Calculations on a surface Pd atom (bonded to H and 9 Pd, and to Si of the adsorbate; 0.1 Å above the adsorbate-free surface's top heavy atom; one of 6 alike) beside reacted trisilylamine (split into H6NSi3 (on Pd) and 3 × H (on Pd)) on adsorbate-free Pd (111) facet (coverage 0.95 per nm²) with PBEsol ΔSCF on r2SCAN+rVV10 geometries (remark: its lab check passed, but had no case like this; other products may be lower) yield a core-level Pd 3d5/2 binding energy (from the Fermi level, calibrated to one measured line) of 335.85 eV and a core-level Pd 3d5/2 binding-energy shift (relative to the substrate's own line) of 0.77 eV.